| Formula | Symmetry | Method | Remark | ΔE_mix vs. Imm2 Ga2SSe2 and Imm2 In2SSe2 [meV atom⁻¹] |
|---|---|---|---|---|
| ordered In0.5Ga1.5SSe2 | P1 | r2SCAN+SOC | doubtful: it includes the strain energy of another functional's geometry | 3.915 |